formula	space group	case	theory	remark	activation energy of diffusion at a fixed vacancy concentration [eV]
OsAl	Pm-3m	Ta migration by the vacancy mechanism, on Al's site, paired with a vacancy of Al	PBEsol on r2SCAN geometries	the same calculation in r2SCAN missed its lab check	4.95
AlSc	Pm-3m	cobalt diffusion via vacancies, on Sc's site, paired with a vacancy of Sc	PBEsol on r2SCAN geometries	the same calculation in r2SCAN missed its lab check; the whole cell distorts, so it may depend on the cell's size; may not be converged with the cell's size	1.36